DFT results

Crystal & Space group & System & Theory & 3rd-order/2nd-order force ratio in percent for thermal displacements with classical statistics & Percentage of the inverse lifetime of heat-carrying phonons due to four-phonon collisions & Percentage of κ_lat carried by phonon coherences \\
\hline
La2CaTe4 & I-42d & 300 K & r2SCAN+rVV10 & 18 & 13 & 19 \\
LaAlSe2 & Pm & at 300 K & r2SCAN meta-GGA & 18 & 7 & 1 \\
PtK2As2 & Cmcm & 300 K & r2SCAN+rVV10 & 23 & 20 & 17 \\
TlPd3O4 & Fm-3m & at 600 K & r2SCAN meta-GGA & 20 & 17 & 5 \\
CeS2 & Pnma & at 300 K & r2SCAN meta-GGA & 17 & 5 & 7 \\
NaCl-type NaI & - & 300 K & r2SCAN+rVV10 & 30 & 32 & 3 \\
Au4Ti & I4/m & 300 K & r2SCAN meta-GGA & 19 & 12 & 5 \\
Nb2C & Pnma & 300 K & r2SCAN meta-GGA & 12 & 8 & 0.00 \\
InNiAgF6 & P-31c & 300 K & r2SCAN+U & 23 & 16 & 22 \\
ThSe3 & P21/m & 600 K & r2SCAN+rVV10 & 26 & 27 & 7 \\
YbCsS2 & P63/mmc & 300 K & r2SCAN+rVV10 & 21 & 23 & 1 \\
ZrMgO3 & R-3 & 300 K & r2SCAN meta-GGA & 14 & 4 & 5 \\